First-principles data

Crystal & Symmetry & Case & lab value & Functional & Remark & Result \\
\hline
AgIn$_{3}$Sb$_{2}$Te$_{2}$ & P$\bar{4}$m2, no. 115 & +3% equibiaxial strain in (001) & - & r²SCAN & - & out-of-plane strain normal to (001) -3.751 % \\
Al$_{3}$GaSnAs$_{2}$Se & Cm, no. 8 & - & - & evGW0@r2SCAN & - & calculated E$_{gap}$ 1.57 eV \\
RbFeO$_{3}$ & R$\bar{3}$m, no. 166 & - & - & rMS-RPBEl & doubtful: it includes the strain energy of another functional's geometry & formation energy per atom -1.00 eV/atom \\
Zn2SeTe & R-3m & - & ZnSe0.5Te0.5 (alloy, F-43m): band gap 2.12 eV & HSE & - & calculated E$_{gap}$ 0.00 eV \\
KPd$_{2}$P$_{2}$ & I4/mmm, no. 139 & - & - & r2SCAN+SOC & - & average DOS within approximately ±0.2 eV of the Fermi level 0.433 states/eV per atom \\
K$_{2}$CaH$_{3}$F & Immm, no. 71 & +1% equibiaxial strain in (001) & - & GGA-PBEsol & - & average volume per atom 19.2 Å3/atom \\
Y2ScInN4 & Cmmm & at 7.5 GPa & - & r²SCAN & - & average volume per atom 12.9 Å3/atom \\
CuPt$_{4}$ & I4/m, no. 87 & - & - & GGA-PBEsol & - & average DOS within approximately ±0.2 eV of the Fermi level 1.262 states/eV per atom \\
BaIr$_{2}$BAs & I4mm, no. 107 & - & - & PET-OMat-S (machine-learned potential) & - & Hill-averaged shear modulus G$_{H}$ 50.50 GPa; Young's modulus (Voigt–Reuss–Hill average) 125.5 GPa; elastic tensor component C$_{11}$ 223.6 GPa; elastic tensor component C$_{12}$ 79.85 GPa; elastic tensor component C$_{13}$ 40.66 GPa; elastic tensor component C$_{33}$ 77.22 GPa \\
Zr$_{6}$AgIn & Pm$\bar{3}$, no. 200 & - & - & r²SCAN & - & average DOS within approximately ±0.4 eV of the Fermi level 0.927 states/eV per atom \\
CuAlGaS$_{3}$Br & Cm, no. 8 & shear strain of +3% between the [001] and [010] directions & - & r²SCAN & without LO-TO splitting & maximum zone-center phonon frequency (no LO-TO splitting) 456 1/cm \\
Y$_{2}$BiO$_{2}$ & I4/mmm, no. 139 & -2.4% equibiaxial strain in (100) & - & GGA-PBEsol & doubtful & elastic strain energy 7.544 meV per atom \\